compound & system & theory & remark & result \\
\hline
dimer-reconstructed Ge(100)-(2×1) surface with each dimer atom capped by one I & etch step (*Ge)2(*GeI)GeI + I(g) → (*Ge)2GeI2 + *GeI• (I• breaking the Ge-Ge dimer bond), periodic surface cell, 1.28 nm² in area & HSE06-D3(BJ)//r2SCAN+rVV10 & this method missed its lab check on barriers; a barrierless path may exist; its electronic state is in doubt; semilocal DFT tends to lower or remove radicals' barriers & energy barrier from the adsorbed state 0.90 eV; overall barrier (largest rise from any state to a later one) 0.90 eV \\
hydroxylated α-cristobalite SiO2(101) (single silanols, 4.9 OH/nm²) & reaction O-InMe(dmp)* + NH3 → O-In(NH2)(dmp)* + CH4 (co-reactant's ligand exchange; following O-H* + InMe2(dmp) → O-InMe(dmp)* + CH4; the grafted In is bonded to one O of the surface; dmp = 3-dimethylaminopropyl), simulation box cross-sectional area: 1.63 nm2 & RPBE//r2SCAN+rVV10 & r2SCAN+rVV10 missed its lab check on barriers; a higher saddle may lie on the way & reaction barrier with respect to the adsorbed initial state 1.32 eV; ETS relative to the separated reactants 1.00 eV \\
slab of Si(111) in which every first-layer atom is bonded to one CH3 & etch step (*Si)3Si(CH3) + HF(g) + HF(g) → (*Si)3SiF + CH4(g) + HF(g) (HF replacing CH3, with a second HF as the proton's relay), simulation box with 1.15 nm² in-plane area & r2SCAN+rVV10 & this method missed its lab check on barriers; a lower path may exist & activation energy Ea with respect to the adsorbed reactant state 2.01 eV; barrier height relative to the separated reactants 1.47 eV; ΔE‡_rev (adsorbed products → TS) 3.38 eV \\
otherwise H-covered Si(001)-2×1 with rebonded SB steps & reaction Br* + H* → HBr(g) (recombinative desorption) at two neighbouring rebonded atoms at a step's foot (Si-Br and Ge-H), 4.73 nm² cell & RPBE//r2SCAN+rVV10 & r2SCAN+rVV10 missed its lab check on barriers; a lower path may exist; no saddle was found & barrier height 2.44 eV \\